Simulation summary

At the r²SCAN on r²SCAN+rVV10 geometries level, a surface Zr atom (bonded to 6 O, and to O of the adsorbate; 1.4 Å below the adsorbate-free surface's top heavy atom; one of 2 alike) beside reacted hexafluoroacetylacetone (enol) (split into C5HF6O2 (on Zr) and H (on O)) on clean monoclinic ZrO2(-111) surface (areal coverage of 0.75 per square nanometer) (remark: other products may be lower) shows a ground-state QTAIM charge of Zr of 2.65 e, a Zr Bader charge (core-hole state, incl. hole charge) of 2.70 e and a difference between the highest and lowest initial-state Zr 3d5/2 shifts of like atoms of 0.07 eV.
At the r²SCAN level, C on O's site next to interstitial H in HfZrO4 [Pc] (polar orthorhombic phase, Hf and Zr in alternate (001) planes, charge -3, on the O site with 2 Hf at 2.13 to 2.25 Å and 2 Zr at 2.13 to 2.26 Å) shows a q_Bader(Zr) for one atom 3.0 Å from the defect center of 2.58 e, a q_Bader(O) for one atom 3.0 Å from the defect center of -1.32 e, a q_Bader(Hf) for one atom 3.3 Å from the defect center of 2.63 e, a q_Bader(Zr) for one atom 3.4 Å from the defect center of 2.50 e, a q_Bader(O) for one atom 3.5 Å from the defect center of -1.32 e and a q_Bader(O) for one atom 3.6 Å from the defect center of -1.32 e.